First-principles data

formula, symmetry, case, functional, remark, Voronoi atomic spin population ρ [electrons]
zinc-blende GaAs, F-43m, "vacancy of Ga, charge -1, spin 1, about C3v symmetry, nucleus: As with 3 Ga at 2.44 to 2.46 Å, with the most spin, mean of 3 alike", PBEsol on HSE06 geometries, probably depends on the cell's size, 0.255